Calculated properties

r2SCAN, without spin-orbit coupling, over all directions predicts that Be2GaPN4 (Pnma) has an electron effective mass of 0.42 m_e. r2SCAN predicts that Pb4B6O13 (I-43m) has an electron effective mass of 0.55 m_e. r2SCAN, without spin-orbit coupling, over all directions gives Mg7Zn3O10 (Pmmn) an electron effective mass of 0.51 m_e. r2SCAN, without spin-orbit coupling, over all directions gives BeSiN2 (Pmc2_1) an electron effective mass of 0.48 m_e. r2SCAN, without spin-orbit coupling, over all directions predicts that ZnBeS2 (Pna2_1) has an electron effective mass of 0.51 m_e. r2SCAN gives LiGaAl2O2N2 (P2_1) an electron effective mass of 0.36 m_e. HSE06 with spin-orbit coupling where it matters, over all directions gives Ga4Al2O9 (C2/m) (carriers: electrons) an electron effective mass of 0.37 m_e. r2SCAN, over all directions predicts that BaSr2As2S6 (Cc) has an electron effective mass of 2.28 m_e. HSE06 with spin-orbit coupling where it matters, over all directions gives BaGe4O9 (P321) an electron effective mass of 0.39 m_e. r2SCAN+rVV10 gives ScTaO4 (P21/c) an electron effective mass of 0.73 m_e. HSE06 with spin-orbit coupling where it matters, over all directions gives Ca3CdO4 (I4/mmm) an electron effective mass of 0.36 m_e. HSE06 with spin-orbit coupling where it matters, over all directions gives Ga2Al5IrO12 (P-1) (carriers: electrons) an electron effective mass of 0.41 m_e. r2SCAN+rVV10 gives TlAg3F6 (P2_1/c) an electron effective mass of 0.46 m_e. HSE06 with spin-orbit coupling where it matters, over all directions predicts that K2NiF4-type Sr2TiO4 has an electron effective mass of 0.63 m_e. r2SCAN+rVV10 predicts that Mg11CdZn12O24 (P-3m1) has an electron effective mass of 0.30 m_e. r2SCAN, without spin-orbit coupling, over all directions predicts that Be4ZrN4 (P4/nbm) has an electron effective mass of 1.17 m_e. r2SCAN+rVV10 gives InGaF6 (R-3) an electron effective mass of 0.51 m_e. HSE06 with spin-orbit coupling where it matters, over all directions gives scheelite-type YAsO4 an electron effective mass of 0.49 m_e. r2SCAN+rVV10 predicts that Li2HgCl4 (Imma) has an electron effective mass of 0.46 m_e. HSE06 with spin-orbit coupling where it matters, over all directions predicts that delafossite AgScO2 (R-3m) has an electron effective mass of 0.62 m_e. r2SCAN, without spin-orbit coupling, over all directions gives Cu2GaAlO4 (P-3m1) an electron effective mass of 0.59 m_e. r2SCAN, without spin-orbit coupling, over all directions gives Ca2ZnO3 (Cmc21) an electron effective mass of 0.43 m_e. HSE06 with spin-orbit coupling where it matters, over all directions predicts that BaMg3Ga2Ge2O10Cl2 (P-1) (carriers: electrons) has an electron effective mass of 0.37 m_e. HSE06 with spin-orbit coupling where it matters, over all directions gives Mg3ZnO4 (P6_3/mmc) an electron effective mass of 0.34 m_e.